DFT results

crystal & symmetry & functional & orientationally averaged coefficient of linear thermal expansion αL at 300 K from fully quasiharmonic r²SCAN calculations [10⁻⁶/K] & r²SCAN fraction of the positive part of CTE(300 K) compensated by modes with γi < 0 [%] \\
\hline
In₂ZnGeN₄ & I4̄2m, tetragonal & DFT (r2SCAN) & 4.7 & 2 \\
Zn₂Ag₄Zr₃ & Cccm, orthorhombic & r2SCAN+rVV10 & 13.8 & 0.00 \\
CoFe & Fd3̄m, cubic & DFT (r2SCAN) & 9.1 & 0.00 \\
zircon-type yttrium arsenate & I4₁/amd, tetragonal & DFT (r2SCAN) & 3.9 & 17 \\